GGA-PBEsol run on Co2KSbAs(100) (space group I4mm, #107), 7.6-Å-thick slab finished: theoretical band gap Eg = 0.00 eV
GGA-PBE run on ZnCaCs2Br6 (space group Fm-3m, #225) finished: atomic volume = 34.4 Å³/atom
PBEsol+D3(BJ) run on chalcopyrite silver indium disulfide(110), 8.2-Å-thick slab (remark: doubtful: it includes the strain energy of another functional's geometry) finished: E_surf = 0.66 J/m^2
LAK run on SnGe5(110) (space group C2/m, #12), slab thickness 7.9 Å, H-passivated finished: conduction band minimum below the vacuum level = 3.22 eV